Computed values

Compound & Space group & System & Method & Average outward relaxation of the first-neighbor shell around the defect [Å] & Maximum atomic displacement in the host lattice [Å] \\
\hline
PtCu$_3$Zn$_4$ & Pmma & neutral Zn-on-Pt antisite, 32-atom host supercell & r2SCAN meta-GGA & -0.009 & 0.061 \\
Ta$_{10}$Ge$_5$Si & F222 & neutral Ta vacancy (11-fold site), 32-atom host supercell & r2SCAN meta-GGA & -0.047 & 0.312 \\
La5Ag2In & I4/mcm & neutral La vacancy (14-fold site), 32-atom cell & r2SCAN meta-GGA & -0.052 & 0.200 \\
PdAuSnBi & P3m1 & neutral Au-on-Pd antisite, 36-atom host supercell & r2SCAN meta-GGA & 0.064 & 0.084 \\
CeCo₂P₂ & I4/mmm & neutral V_Co center, 25-atom cell & DFT (PBEsol) & -0.090 & 0.090 \\
Sr2PtZn3Ga4 & P-4m2 & neutral Pt-on-Zn antisite (5-fold site), 30-atom cell & r2SCAN meta-GGA & -0.017 & 0.278 \\
Sr$_3$TaGa$_2$O$_9$ & P-3m1 & neutral Sr vacancy (site 1 of 2), 30-atom host supercell & r2SCAN meta-GGA & 0.036 & 0.115 \\
In$_5$GaAs$_2$Sb$_4$ & P1 & neutral Sb vacancy (site 2 of 4), 36-atom host supercell & r2SCAN meta-GGA & -0.079 & 0.739 \\
Ti$_4$As$_3$ & I-43d & neutral Ti vacancy, 28-atom host supercell & r2SCAN meta-GGA & -0.020 & 0.082 \\
Ti2TaNi2Al5 & P4/mbm & neutral Al vacancy (next to 4 Al, 4 Ni and 4 Ti), 40-atom cell & r2SCAN meta-GGA & -0.056 & 0.264 \\
Y$_7$Au$_2$Te$_2$ & Imm2 & neutral Te vacancy (8-fold site), 33-atom host supercell & r2SCAN meta-GGA & -0.046 & 0.076 \\
SbSI & C2/m & neutral Sb-on-I antisite, 36-atom host supercell & r2SCAN+D3(BJ) & -0.005 & 0.486 \\
KBa$_2$O$_6$I & R-3 & neutral K-on-Ba antisite, 30-atom host supercell & r2SCAN meta-GGA & 0.059 & 0.080 \\
CdSnO2 & Pmm2 & neutral Cd-on-Sn antisite (site 1 of 2), 24-atom cell & r2SCAN+D3(BJ) & 0.062 & 0.130 \\
TiV$_2$MoN$_4$ & P3m1 & neutral Ti-on-vanadium antisite (site 2 of 2), 32-atom host supercell & r2SCAN meta-GGA & 0.022 & 0.026 \\
RbPdCuF$_5$ & Imma & neutral Pd vacancy, 32-atom host supercell & r2SCAN meta-GGA & 0.176 & 1.065 \\
cubic KBiO$_3$ & Pn-3 & neutral K vacancy (3-fold site), 60-atom host supercell & r2SCAN meta-GGA & 0.016 & 0.988 \\
KNaPdS$_2$ & Cmc2$_1$ & neutral Pd vacancy, 50-atom host supercell & r2SCAN meta-GGA & 0.235 & 0.276 \\
Ti3SiO8 & Pm & neutral O vacancy (site 4 of 8), 24-atom cell & r2SCAN meta-GGA & 0.196 & 0.348 \\
BaAlP$_2$O$_8$ & P-3m1 & neutral P vacancy, 36-atom host supercell & r2SCAN meta-GGA & -0.575 & 1.291 \\
RbIO2F2 & Pca21 & neutral F vacancy (3-fold site), 24-atom cell & HSE06 hybrid DFT & 0.022 & 0.539 \\
MgAg$_6$Al & P4/mmm & neutral Al vacancy, 32-atom host supercell & r2SCAN meta-GGA & -0.009 & 0.013 \\
Cd$_2$Hg$_4$STe$_5$ & P3m1 & neutral Te vacancy (site 3 of 5), 36-atom host supercell & r2SCAN meta-GGA & -0.472 & 0.903 \\
La$_5$Ir$_2$Sb & Fmmm & neutral La vacancy (3-fold site), 32-atom host supercell & r2SCAN meta-GGA & 0.174 & 0.951 \\
LaScNi$_{10}$ & Pmmm & neutral Ni vacancy (site 5 of 5), 24-atom host supercell & r2SCAN meta-GGA & -0.014 & 0.083 \\
GeSi2 & P2/m & neutral Si vacancy (next to 2 Ge and 2 Si), 48-atom cell & r2SCAN meta-GGA & -0.228 & 0.482 \\
Cr$_2$TiO$_4$ & C2/c & neutral Ti vacancy, 28-atom host supercell & HSE06 hybrid DFT & 0.621 & 0.883 \\
V$_3$GaC$_2$ & P6$_3$/mmc & neutral vanadium vacancy (6-fold site), 48-atom host supercell & r2SCAN meta-GGA & 0.017 & 0.061 \\
TiNiGe & P4/nmm & neutral Ni vacancy, 24-atom host supercell & r2SCAN meta-GGA & -0.022 & 0.100 \\
LiH$_2$SeI & Pmma & neutral Li vacancy, 40-atom host supercell & r2SCAN meta-GGA & 0.031 & 0.505 \\
Ga$_5$AlP$_5$As & P1 & neutral P vacancy (site 5 of 5), 24-atom host supercell & r2SCAN meta-GGA & -0.099 & 0.295 \\
Mo$_2$Ir$_5$Pt & Amm2 & neutral Ir vacancy (site 2 of 3), 32-atom host supercell & r2SCAN meta-GGA & -0.039 & 0.110 \\